PBEsol run on rhombohedral CaGa2As2 (R-3m, No. 166), (11-20) face, 4.0 Å film finished: ionization energy = 4.11 eV
MACE-MPA-0 (machine-learned potential) run on CuSnO2 (P4mm) (remark: doubtful: it includes the strain energy of another functional's geometry) finished: E_form = -0.95 eV/atom